We ran HSE on a Si vacancy plus 3 H atoms near the interface of Si2N2O on an Si(001) substrate (3.5 Å into the Si from interface 1) (remark: one site in one model) and found that its net spin moment, q = +3 is 0.00 μ_B. We ran r²SCAN on an In atom (bonded to 4 O; to 5 O without the defect; 3.94 Å from the defect) at an O vacancy with one H 2.2 Å away (charge -1; as H on metal; the missing O was bonded to 2 Ga and 1 Zn; the metals nearest to the vacant site are Ga at 1.6 Å, Zn at 1.7 Å, Ga at 2.7 Å, Zn at 3.1 Å and Zn at 3.2 Å) in amorphous multicomponent oxide with In, Ga and Zn cations in a mole ratio of 1:1:2 (remark: such values missed their lab check, which had only other elements; a learned potential made the glass; metals trap two of the electrons, and in HSE06 such forms are almost never as stable as charge +1; includes a lasting rearrangement of the glass) and found that its indium-115 quadrupolar coupling C_Q is -315 MHz and its electric field gradient asymmetry parameter is 0.22. When an NbOI2-type monolayer of HfOF2 (relaxed from a polar start) is calculated with GGA-PBEsol (remark: not checked against measurements; it has no polar well), the unit-cell length along the metal–oxygen chain direction is 3.937 Å, the lattice constant along the direction of the halogen bridges is 6.621 Å, the geometric thickness (between the outermost planes of atomic centers) is 2.57 Å and the metal dimerization, long minus short metal-metal distance across the halogen bridges is 0.000 Å. When sulfur displaced off-center from the titanium lattice site in titanium disilicide (TiSi2) (space group Fddd) (with a the shortest axis and c the longest) is calculated with GGA-PBEsol (remark: not checked against measurements; a lower pair with a displaced host atom isn't counted; only metastable, as the same atoms are lower as a pair), the formation energy relative to the most stable S site in the extreme Si-rich limit, where a native defect has zero formation energy is 0.10 eV.